Calculated properties

Ba2Ir3O9 (space group I23), Rb substituting for Ba, 1 in 4 | r²SCAN | a-axis lattice constant: 9.491 Å | mean dopant–neighbour distance over the 9 closest atoms: 2.905 Å | volume change per atom: 0.404 %